Calculated properties

DFT-r2SCAN predicts that LaSc2F3At6 [Cm] has a calculated E$_{g}$ (direct) of 1.623 eV.
PBEsol+D3 predicts that SrAl$_{2}$Ge$_{2}$O$_{8}$ [P$\bar{3}$, no. 147] has an average volume per atom of 15 Å³/atom.
MACE-MPA-0+D3(BJ) (machine-learned potential) predicts that Na2YSbSe4 [P2/m] has a G$_{VRH}$ of 25.76 GPa, a Young's modulus E in the Hill approximation of 64.39 GPa, a polycrystalline Poisson's ratio ν (Hill average) of 0.250, a v$_{L}$ (polycrystal) of 4.020 km/s, a polycrystalline transverse sound velocity of 2.321 km/s and a Debye temperature Θ$_{D}$ from the average sound velocity of 262.9 K.
DFT-r2SCAN predicts that Zr$_{2}$MoPt [Fm$\bar{3}$m, no. 225] (remark: without LO-TO splitting) has an ω$_{max}$(Γ) of 206 1/cm.
MACE-MPA-0 (machine-learned potential) predicts that SrMg2Ag3 [P6/mmm] has an average volume per atom of 24 Å³/atom.
HISS predicts that Mg3ZnO2S2 [C2] has a CBM effective mass of 0.29 m_e.
MACE-MPA-0 (machine-learned potential) predicts that MgZn$_{3}$S$_{2}$Se$_{2}$ [R3m, no. 160] has an E$_{form}$ of -0.7 eV per atom.
PET-OMat-S (machine-learned potential) gives Ta$_{2}$Ni [Fmmm, no. 69] an E$_{form}$ of -0.1 eV per atom.
DFT-r2SCAN predicts that Fe9Al2Zn [P-3m1] has a mass density of 7.125 g cm⁻³, an average nearest-neighbor distance of 2.572 Å, a cell parameter a of 5.152 Å, a unit cell dimension c of 6.307 Å, a mean separation ⟨d⟩ between zinc and its 12 closest neighbors of 2.574 Å and a mean separation ⟨d⟩ between aluminum and its 12 closest neighbors of 2.576 Å.
DFT-HSE06 gives ZnSnSbBi [R3m, no. 160] a DOS within ~0.2 eV of E$_{F}$ of 0.124 states/eV per atom.
PET-MAD-S 1.6 (machine-learned potential) gives Zr6Ti4ZnAg [I4/mmm] an incompressibility of 88 GPa.
evGW@r²SCAN gives layered LiNbO$_{2}$ (uniaxial strain ε = -2% along [11$\bar{2}$0]) a calculated E$_{g}$ (direct) of 2.610 eV.